DFT-r2SCAN gives Rh4PdGa3 (No. 123) an average Rh Bader charge of -0.46 e, an average Pd Bader charge of -0.17 e and an average Ga Bader charge of 0.67 e.
r2SCAN+rVV10 predicts that Ba2Ir (No. 12) has an occupation n_5p per Ba atom of 6.0, a centroid of the occupied Ba 5p PDOS (EF = 0) of -13.73 eV, an occupation n_5d per Ir atom of 8.7 and a centroid of the occupied Ir 5d PDOS (EF = 0) of -1.83 eV.
DFT-r2SCAN predicts that Sr2Ni2Ag (No. 71) has a maximum ρλ over the transport axes of 27.4 ×10⁻¹⁶ Ω m².
DFT-r2SCAN gives Y3Ni8Al (No. 160) a L* of 79, a CIELAB a* of 1, a CIE b* of 4 and a chroma in the CIE L*a*b* colour space of 4.
r2SCAN+SOC gives NH4SCN (No. 14) a r2SCAN gap with SOC of 4.66 eV.
DFT-r2SCAN predicts that DyTi2Ga4 (No. 139) has an average Dy Bader charge of 1.46 e, an average Ti Bader charge of 1.03 e and an average Ga Bader charge of -0.88 e.
DFT-r2SCAN gives TmCd3 (No. 63) a C11 of 80.9 GPa, a C12 of 54.1 GPa, a C13 of 51.8 GPa, a C22 of 105 GPa, a C23 of 34.8 GPa and a C33 of 129 GPa.
DFT-HSE06 gives Cs2Pu3O8(SeO3)2 (P-1) a calculated band gap of 2.74 eV.
DFT-HSE06 gives Tl2ThI4Br2 (No. 12) a calculated band gap of 3.59 eV.
DFT-r2SCAN predicts that WCr2Rh9 (No. 160) has an occupation n_5d per W atom of 4.7, a centroid of the occupied W 5d PDOS (EF = 0) of -3.53 eV, an occupation n_3d per Cr atom of 4.9, a centroid of the occupied Cr 3d PDOS (EF = 0) of -2.24 eV, an occupation n_4d per Rh atom of 8.2 and a centroid of the occupied Rh 4d PDOS (EF = 0) of -3.16 eV.
r2SCAN+rVV10 gives BaAgSb (No. 187) a ratio of bulk modulus to shear modulus of 1.58, a longitudinal wave velocity of 3.61 km s⁻¹, a S-wave velocity VS of 2.12 km s⁻¹, a Debye velocity of 2.35 km s⁻¹, a Debye temperature (ΘD) of 222 K and a minimum lattice thermal conductivity κ_min of 0.44 W/mK.
DFT-r2SCAN gives NbMn3Pt12 (P4/mmm) an occupation n_4d per Nb atom of 4.1, a centroid of the occupied Nb 4d PDOS (EF = 0) of -3.95 eV, an occupation n_3d per Mn atom of 5.5, a centroid of the occupied Mn 3d PDOS (EF = 0) of -2.91 eV, an occupation n_5d per Pt atom of 9.0 and a centroid of the occupied Pt 5d PDOS (EF = 0) of -3.58 eV.
DFT-r2SCAN gives Y6P3SeS2 (No. 12) a C46 of -9.6 GPa.
r2SCAN+SOC gives calcium squarate (No. 141) a valence-band spin-splitting energy of 0.00 meV, a k-linear spin-splitting coefficient of the valence band of 0.00 eV Å, a CB spin splitting of 0.00 meV and a conduction-band spin-splitting coefficient α of 0.00 eV Å.
r2SCAN+U+rVV10 predicts that Na2TlCrBr6 (No. 146) has a total magnetic moment per atom of 0.30 Bohr magnetons per atom.
DFT-r2SCAN predicts that MnCoP (No. 62) has a bulk modulus B of 172 GPa.